Calculated properties

hydroxylated α-Al2O3(0001) slab carrying 15.3 bridging OH groups per square nanometre, reaction O-WF5* + H2O → O-WF4(OH)* + HF (co-reactant's ligand exchange; following O-H* + WF6 → O-WF5* + HF; the grafted W is bonded to one O of the surface), 1.37 nm² surface cell by r²SCAN+rVV10 => TS bond length of the new H-F bond 1.11 Å, TS bond length of the new W-O bond 2.02 Å, TS bond length of the scissile O-H bond 1.23 Å, TS bond length of the scissile W-F bond 2.61 Å, lower bound on the imaginary frequency of the transition state 311 cm^-1
otherwise H-covered diamond(110), reaction H(g) + F* → HF(g) (abstraction by a radical) at a surface C atom, a neighbouring C bears H, 1.07 nm² cell by r²SCAN+rVV10 => d(H–F) at the TS (bond formed) 1.36 Å, TS bond length of the C–F bond that is cleaved 1.76 Å, lower bound on the imaginary frequency of the transition state 1066 cm^-1
zinc-blende ZnS(110) with 1 ML of H2S (one per surface Zn), one third dissociated to SH + H, reaction S-H* + WF6 → S-WF5* + HF (first ligand exchange), surface cell area 1.22 nm² by r²SCAN+rVV10 (remark: the reference surface relaxed to a lower form) => d(H–F) at the TS (bond formed) 1.14 Å, d(W–S) at the TS (bond formed) 2.50 Å, TS bond length of the S–H bond that is cleaved 1.61 Å, TS bond length of the W–F bond that is cleaved 2.20 Å, lower bound on the imaginary frequency of the transition state 410 cm^-1